Q: What does DFT (r2SCAN) give for Na2Ag (I4/mcm)?
A: The net spin moment is 0.0 μ_B/atom.

Task: estimate the DFT (r2SCAN) result for Cs2LuF5 (Amm2).
Answer: ε_∞ 2.30, frequency of the lowest Γ-point optical mode 40 cm^-1 and maximum zone-center phonon frequency with LO-TO splitting 447 cm^-1

Task: estimate the DFT (r2SCAN) result for ScAl2O3N (R3m, #160).
Answer: calculated minimum direct band gap 4.52 eV

Task: estimate the anisotropic Eliashberg theory in PBEsol result for Hf2Nb4Ag (I4/mmm, #139).
Answer: T_c (aniso. Eliashberg) 7.9 K

Task: estimate the r²SCAN+rVV10 result for Lu7Ru2Te2 (Imm2, #44) (remark: the magnetic order is undecided).
Answer: site magnetic moment (max.) 0.17 Bohr magnetons, magnetization 0.05 T and magnitude of the spin polarisation of the Fermi-level density of states 15 %

Task: estimate the r²SCAN+rVV10 result for TlCrSnS4 (Pm, #6).
Answer: average volume per atom 24 Å³ per atom

Task: estimate the DFT (r2SCAN) result for Na2TeO3 (P21/c).
Answer: mass per unit volume 4.26 g/cc, signed distance to the hull of all other phases (positive above) -59 meV per atom and atomization energy per atom 3.78 eV/atom

Q: What does hybrid DFT (HSE06) give for GaAsO4 (gallium orthoarsenate) (I-4, #82)?
A: The calculated band gap E_g is 5.7 eV.

Q: What does DFT (r2SCAN) give for LiInO2 (lithium indate) (I4_1/amd, #141)?
A: The electron effective mass is 0.31 m_e.

Q: What does r²SCAN+rVV10 give for MgCuGe (P4/nmm)?
A: The net spin moment is 0.0 μ_B/atom.

Task: estimate the DFT (r2SCAN) result for TiNb4In (Cmmm, #65).
Answer: Allen-Dynes logarithmic average frequency ω_ln calculated with the r2SCAN functional 14.2 meV, clean-limit London penetration depth (r2SCAN) 64 nm, ξ_0 (clean limit, r2SCAN) 59 nm, superconducting gap variation over the Fermi surface (r2SCAN) 42 %, electron–phonon coupling constant times mean square phonon energy in r2SCAN 225 meV² and thermodynamic critical field H_c at 0 K 68 mT

Task: estimate the r²SCAN+rVV10 result for CsK2Au3Bi2 (R-3m, #166).
Answer: net spin moment 0.0 μ_B/atom

Q: What does r²SCAN+rVV10 give for HeAs2Se3 (Pmn21)?
A: The frequency of the lowest Γ-point optical mode is 35 cm^-1 and the maximum zone-center phonon frequency with LO-TO splitting is 287 cm^-1.

Q: What does DFT-PBEsol give for KNb3O7 (I-4m2, #119) (wavelength: 633, thickness: 200)?
A: The reflectance difference between polarizations at 633 nm is 57 points.

Q: What does rev-vdW-DF2 give for AcBiTe (P4/nmm, #129)?
A: The net spin moment is 0.0 μ_B/atom.

Q: What does DFT (r2SCAN) give for TlMnF3 (thallium manganese trifluoride) (Pm-3m, #221)?
A: The average volume per atom is 15 Å³ per atom.

In experiments on BiTh2N2 (I4/mmm), the density is 10.3 g/cm³ (U2N2Sb type, body-centered tetragonal, X-ray density).
Q: What does DFT-PBEsol give for BiTh2N2 (I4/mmm, #139)?
A: The mass per unit volume is 10.32 g/cc and the density of states at the Fermi level is 0.17 per eV per atom.

Task: estimate the DFT (r2SCAN) result for RuSi4P4 (P1) (remark: without LO-TO splitting).
Answer: ω_max(Γ) 523 cm^-1

Q: What does r²SCAN+rVV10 give for CdCN2 (cadmium carbodiimide) (R-3m, #166)?
A: The pressure dependence of the mean index of refraction d⟨n⟩/dP is 2.21 10⁻³ per GPa, the maximum stress-optic constant C is 63 per TPa, the maximum M_2 (longitudinal acoustic mode) is 1.08 10⁻¹⁵ s³/kg and the largest Brillouin scattering figure of merit n⁷p²/ρv is 206.9 10⁻⁹ m² s/kg.

Q: What does DFT (r2SCAN) give for Rh2Be (I4/mmm, #139)?
A: The electrical resistivity of a square nanowire 8 nm wide at room temperature (r2SCAN) is 17.8 μΩ cm.

Task: estimate the strained cells' stresses (r²SCAN) result for La3InAl2H18 (P-3, #147) (temperature: 300, bands: hse06, carriers: holes, doping: 19).
Answer: longitudinal modulus used as AMSET input 115 GPa

Task: estimate the DFT (r2SCAN) result for LaAlO3 (Imma) (temperature: 300).
Answer: 4ph scattering rate Γ_4ph normalised by the total rate for heat-carrying modes at room temperature (BTE with r2SCAN force constants) 9 % and κ-weighted median phonon MFP (r2SCAN, BTE, 300 K) 4.6 nm

Q: What does DFT (r2SCAN) give for Li2Rh2PdZn (P4/mmm, #123)?
A: The formation energy per atom is -0.2 eV/atom.

Q: What does r²SCAN+rVV10 give for YBr4O(ClO2) (Pc)?
A: The mass per unit volume is 3.98 g/cc and the atomization energy per atom is 3.15 eV/atom.

Q: What does r²SCAN+rVV10 give for Ba2Bi4GeS10 (P4_2/mbc, #135) (remark: without LO-TO splitting)?
A: The ω_max(Γ) is 411 cm^-1.

Q: What does r²SCAN+rVV10 give for La4N2Se3 (C2/c, #15)?
A: The κ_lat along the lowest-conductivity axis (T = 300 K, r2SCAN+rVV10) is 2.21 W/(m·K), the r2SCAN BTE coherent share of κ_lat at room temperature is 8 %, the mean relative phonon linewidth at room temperature (dispersion-corrected r2SCAN) is 1.4 %, the κ_lat anisotropy (most conductive over least conductive direction) at room temperature in r2SCAN with a dispersion correction is 1.3, the κ-weighted median phonon MFP (r2SCAN, BTE, 300 K) is 25.9 nm and the isotopically pure average lattice thermal conductivity at room temperature (r2SCAN, BTE) is 2.57 W/(m·K).

Task: estimate the DFT (r2SCAN) result for SrCdSbH (P3m1, #156).
Answer: piezoelectric d coefficient for hydrostatic loading 11.1 pC/N, algebraically smallest principal piezoelectric strain constant under a polar-axis field -1.9 pC/N, maximum shear piezoelectric coefficient over all crystal orientations 16.6 pC/N and highest piezoelectric coupling k² for thickness-shear vibration 3.7 %

Q: What does r²SCAN+rVV10, from the optical spectrum give for Ta3Si2N6 (P-3m1, #164)?
A: The Drude plasma frequency is 1.62 eV.

Task: estimate the DFT (r2SCAN) result for normal spinel magnesium indate.
Answer: average volume per atom 13 Å³ per atom

Task: estimate the DFT (r2SCAN) result for AgBe3AlS5 (P31m, #157).
Answer: r2SCAN electronic dielectric constant 5.75

Q: What does a learned potential, quasi-harmonic to first order, on a structure that the potential relaxed and DFT didn't give for Li4ZnP2 (R-3m)?
A: The MLIP-predicted CLTE at room temperature, averaged over the three axes is 26.2 ×10⁻⁶ K⁻¹, the MLIP-predicted mode-averaged Gruneisen parameter at room temperature is 1.65, the α_V K_T (300 K, ML potential) is 4.05 MPa/K, the α_a(300 K) from a machine-learned interatomic potential is 26.3 ×10⁻⁶ K⁻¹, the linear thermal expansion coefficient along the b axis at room temperature from a machine-learned potential is 26.3 ×10⁻⁶ K⁻¹ and the linear thermal expansion coefficient α_c at room temperature calculated with a machine learning interatomic potential is 26.0 ×10⁻⁶ K⁻¹.

Task: estimate the DFT-PBEsol result for ScNi4P2 (P4_2/mnm, #136).
Answer: net spin moment 0.0 μ_B/atom